## Ba₃Sc₄O₉ in R-3
PBEsol results
lowest q = 0 optical phonon frequency ν_opt (minus sign if imaginary): 52.52 cm-1
average electronic part of the relative permittivity: 4.756
directionally averaged long-wavelength refractive index: 2.181
birefringence (n_e − n_o): 0.062